1. amorphous 2:1:3 indium-gallium-zinc oxide, Ga atom (bonded to 4 O at 1.77 to 1.90 Å), defect-free, quenched sample 2: r²SCAN (remark: such values missed their lab check; a learned potential made the glass) gallium-71 quadrupolar coupling C_Q -15.0 MHz, EFG asymmetry parameter η 0.62
2. amorphous 4:1:1 indium-gallium-zinc oxide, Ga atom (bonded to 5 O; 3.59 Å from the defect) at an O vacancy holding one H (charge -1; as H on metal; the missing O was bonded to 2 In, 1 Ga and 1 Zn; nearest metals Zn at 1.8 Å, In at 1.8 Å, Zn at 2.5 Å, In at 2.7 Å and In at 3.5 Å): HSE06 on r2SCAN geometries (remark: such values missed their lab check; a learned potential made the glass; it may ionize in a larger cell; metals trap two of the electrons, and in HSE06 such forms are almost never as stable as charge +1) gallium-71 quadrupolar coupling C_Q 16.1 MHz
3. amorphous 1:2:1 indium-gallium-zinc oxide, Ga atom (with a share of the trapped electrons; neighbours O at 1.92, 1.93 and 1.96 Å; nearest metal Ga at 2.58 Å; 1.51 Å from the defect) at an O vacancy (charge 0; the missing O was bonded to 2 Ga and 1 Zn; nearest metals Ga at 1.5 Å, Ga at 1.6 Å, Zn at 2.1 Å, Zn at 3.4 Å and Ga at 3.5 Å): LAK on r2SCAN geometries (remark: such values missed their lab check; a learned potential made the glass) gallium-71 quadrupolar coupling C_Q -23.6 MHz, EFG asymmetry parameter η 0.58
4. amorphous InGaZnO4 quenched at 3 K/ps, Ga atom (with a share of the trapped electrons; neighbours O at 1.86, 1.91 and 1.93 Å; nearest metal Zn at 2.54 Å; 1.45 Å from the defect) at an O vacancy (charge 0; the missing O was bonded to 1 In, 1 Ga and 2 Zn; nearest metals Ga at 1.5 Å, Zn at 1.5 Å, In at 2.2 Å, Zn at 2.5 Å and Zn at 3.6 Å): r²SCAN (remark: such values missed their lab check; a learned potential made the glass; the sign means little, as η is near 1) gallium-71 quadrupolar coupling C_Q -20.8 MHz, EFG asymmetry parameter η 0.95
5. am-Ga2O3, Ga atom (bonded to 4 O at 1.82 to 1.94 Å), defect-free, quenched sample 2: LAK on r2SCAN geometries (remark: such values missed their lab check; a learned potential made the glass) gallium-71 quadrupolar coupling C_Q 23.1 MHz
6. amorphous Ga-Zn oxide (Ga:Zn = 5:1), Ga atom (bonded to 4 O; 3.87 Å from the defect) (the lower in coupling of 2 such) at an O vacancy holding one H (charge -1; as H on metal; the missing O was bonded to 3 Ga; nearest metals Ga at 1.6 Å, Ga at 1.8 Å, Ga at 2.1 Å, Ga at 3.4 Å and Ga at 3.4 Å): LAK on r2SCAN geometries (remark: such values missed their lab check; a learned potential made the glass; metals trap two of the electrons, and in HSE06 such forms are almost never as stable as charge +1) gallium-71 quadrupolar coupling C_Q 8.0 MHz
7. amorphous 1:4:1 indium-gallium-zinc oxide, Ga atom (bonded to 5 O; 3.64 Å from the defect) at an O vacancy holding one H (charge -1; as H on metal; the missing O was bonded to 3 Ga; nearest metals Ga at 1.8 Å, Ga at 2.2 Å, Ga at 2.4 Å, Ga at 2.8 Å and Zn at 3.2 Å): r²SCAN (remark: such values missed their lab check; a learned potential made the glass; it may ionize in a larger cell; metals trap two of the electrons, and in HSE06 such forms are almost never as stable as charge +1) gallium-71 quadrupolar coupling C_Q 7.2 MHz, EFG asymmetry parameter η 0.70
8. amorphous 2:1:1 indium-gallium-zinc oxide, Ga atom (bonded to 4 O; to 5 O without the defect; 3.24 Å from the defect) at interstitial H (charge -1; as H on metal; nearest metals In at 1.8 Å, Zn at 1.9 Å, Zn at 1.9 Å, Zn at 2.3 Å and Ga at 3.2 Å): HSE06 on r2SCAN geometries (remark: such values missed their lab check; a learned potential made the glass; usually not the lowest form at this charge) gallium-71 quadrupolar coupling C_Q 15.6 MHz
9. amorphous 3:2:1 indium-gallium-zinc oxide, Ga atom (bonded to 4 O at 1.83 to 1.88 Å), defect-free, quenched sample 1: r²SCAN (remark: such values missed their lab check; a learned potential made the glass) gallium-71 quadrupolar coupling C_Q 17.7 MHz, EFG asymmetry parameter η 0.64
10. amorphous In-Ga oxide (In:Ga = 1:2), Ga atom (bonded to 4 O at 1.85 to 1.93 Å), defect-free, quenched sample 2: HSE06 on r2SCAN geometries (remark: such values missed their lab check; a learned potential made the glass) gallium-71 quadrupolar coupling C_Q 15.6 MHz
11. amorphous In-Ga-Zn oxide (In:Ga:Zn = 3:1:2), Ga atom (bonded to 4 O; 3.28 Å from the defect) at interstitial H (charge -1; as H on metal; nearest metals Zn at 1.7 Å, In at 1.9 Å, In at 2.8 Å, Zn at 3.0 Å and Zn at 3.2 Å): HSE06 on r2SCAN geometries (remark: such values missed their lab check; a learned potential made the glass; usually not the lowest form at this charge; includes a lasting rearrangement of the glass) gallium-71 quadrupolar coupling C_Q -7.9 MHz
12. amorphous 2:1:2 indium-gallium-zinc oxide, Ga atom (bonded to 5 O; 3.25 Å from the defect) at an O vacancy holding one H (charge +1; as H on metal; the missing O was bonded to 1 In and 2 Ga; nearest metals Ga at 2.1 Å, Ga at 2.4 Å, In at 2.7 Å, Zn at 3.2 Å and Zn at 3.2 Å): LAK on r2SCAN geometries (remark: such values missed their lab check; a learned potential made the glass) gallium-71 quadrupolar coupling C_Q -28.4 MHz
13. amorphous Ga-Zn oxide (Ga:Zn = 1:2), Ga atom (neighbours O at 1.85, 1.86, 1.86 and 1.90 Å; nearest metal Ga at 2.93 Å; 2.84 Å from the defect) at interstitial H (charge +1; as a hydroxyl; nearest metals Zn at 2.5 Å, Zn at 2.7 Å, Zn at 2.8 Å, Ga at 2.8 Å and Ga at 3.1 Å): r²SCAN (remark: such values missed their lab check; a learned potential made the glass; includes a lasting rearrangement of the glass) gallium-71 quadrupolar coupling C_Q -9.6 MHz, EFG asymmetry parameter η 0.83
14. amorphous 1:1:2 indium-gallium-zinc oxide, Ga atom (bonded to 5 O at 1.84 to 2.14 Å), defect-free, quenched sample 3: LAK on r2SCAN geometries (remark: such values missed their lab check; a learned potential made the glass) gallium-71 quadrupolar coupling C_Q -16.0 MHz
15. amorphous In-Ga-Zn oxide (In:Ga:Zn = 2:2:1), Ga atom (bonded to 4 O; 3.09 Å from the defect) at interstitial H (charge -1; as a hydroxyl; nearest metals Zn at 2.4 Å, In at 2.7 Å, In at 2.8 Å, Ga at 2.9 Å and In at 3.1 Å): HSE06 on r2SCAN geometries (remark: such values missed their lab check; a learned potential made the glass; metals trap two of the electrons, and in HSE06 such forms are almost never as stable as charge +1) gallium-71 quadrupolar coupling C_Q 19.7 MHz
16. In-Ga-O in the amorphous phase (In:Ga at. ratio 1:5), Ga atom (bonded to 4 O; to 5 O without the defect; 2.38 Å from the defect) at an O vacancy (charge 0; the missing O was bonded to 1 In and 3 Ga; nearest metals Ga at 1.3 Å, In at 2.2 Å, Ga at 2.4 Å, Ga at 3.0 Å and In at 3.5 Å): r²SCAN (remark: such values missed their lab check; a learned potential made the glass) gallium-71 quadrupolar coupling C_Q 20.3 MHz, EFG asymmetry parameter η 0.27
17. amorphous In-Ga oxide (In:Ga = 1:1), Ga atom (bonded to 4 O and 1 H; to 4 O without the defect; 2.05 Å from the defect) at interstitial H (charge -1; as H on metal; nearest metals In at 1.8 Å, Ga at 2.1 Å, In at 2.3 Å, Ga at 3.3 Å and In at 3.4 Å): LAK on r2SCAN geometries (remark: such values missed their lab check; a learned potential made the glass; usually not the lowest form at this charge) gallium-71 quadrupolar coupling C_Q -21.4 MHz
18. amorphous 1:3:2 indium-gallium-zinc oxide, Ga atom (bonded to 5 O; 3.58 Å from the defect) at an O vacancy (charge 0; the missing O was bonded to 1 Ga and 3 Zn; nearest metals Zn at 1.4 Å, Ga at 1.6 Å, Zn at 2.0 Å, Zn at 2.0 Å and Ga at 3.1 Å): r²SCAN (remark: such values missed their lab check; a learned potential made the glass) gallium-71 quadrupolar coupling C_Q 24.7 MHz, EFG asymmetry parameter η 0.26
19. amorphous 4:2:3 indium-gallium-zinc oxide, Ga atom (with a share of the trapped electrons; neighbours O at 1.88, 1.89 and 1.95 Å; nearest metal Ga at 2.77 Å; 1.53 Å from the defect) at an O vacancy (charge 0; the missing O was bonded to 2 In and 2 Ga; nearest metals Ga at 1.5 Å, Ga at 1.9 Å, In at 2.4 Å, In at 2.5 Å and Zn at 3.5 Å): HSE06 on r2SCAN geometries (remark: such values missed their lab check; a learned potential made the glass; it may ionize in a larger cell) gallium-71 quadrupolar coupling C_Q 16.8 MHz, EFG asymmetry parameter η 0.58
20. In-Ga-O in the amorphous phase (In:Ga at. ratio 2:1), Ga atom (bonded to 4 O; 1.93 Å from the defect) at an O vacancy (charge 0; the missing O was bonded to 2 In and 1 Ga; nearest metals In at 1.5 Å, In at 1.8 Å, Ga at 1.9 Å, Ga at 3.5 Å and In at 3.6 Å): HSE06 on r2SCAN geometries (remark: such values missed their lab check; a learned potential made the glass) gallium-71 quadrupolar coupling C_Q 23.5 MHz
21. amorphous In-Ga oxide (In:Ga = 3:1), Ga atom (bonded to 4 O at 1.82 to 1.86 Å) (the lower in coupling of 2 such), defect-free, quenched sample 4: r²SCAN (remark: such values missed their lab check; a learned potential made the glass) gallium-71 quadrupolar coupling C_Q 9.2 MHz, EFG asymmetry parameter η 0.54
22. amorphous In-Ga-Zn oxide (In:Ga:Zn = 1:3:6), Ga atom (bonded to 4 O; 2.83 Å from the defect) at an O vacancy holding one H (charge +1; as H on metal; the missing O was bonded to 1 Ga and 3 Zn; nearest metals Zn at 1.8 Å, Zn at 1.9 Å, Zn at 2.3 Å, Ga at 2.8 Å and Zn at 3.3 Å): LAK on r2SCAN geometries (remark: such values missed their lab check; a learned potential made the glass) gallium-71 quadrupolar coupling C_Q 25.4 MHz
23. Ga-Zn-O in the amorphous phase (Ga:Zn at. ratio 1:1), Ga atom (with a share of the trapped electrons; neighbours O at 1.82, 1.92 and 1.96 Å; nearest metal Zn at 2.43 Å; 1.38 Å from the defect) at an O vacancy (charge 0; the missing O was bonded to 2 Ga and 1 Zn; nearest metals Ga at 1.4 Å, Zn at 1.8 Å, Ga at 2.1 Å, Ga at 3.3 Å and Zn at 3.3 Å): HSE06 on r2SCAN geometries (remark: such values missed their lab check; a learned potential made the glass) gallium-71 quadrupolar coupling C_Q -24.0 MHz, EFG asymmetry parameter η 0.49
24. amorphous 5:1:3 indium-gallium-zinc oxide, Ga atom (bonded to 5 O at 1.84 to 2.06 Å), defect-free, quenched sample 3: LAK on r2SCAN geometries (remark: such values missed their lab check; a learned potential made the glass) gallium-71 quadrupolar coupling C_Q -14.6 MHz